First-principles data

formula & functional & remark & migration energy of the As–vacancy pair on Rh sites [eV] \\
\hline
As diffusion in bulk fcc Rh & r2SCAN & this method missed its lab check & 1.32 \\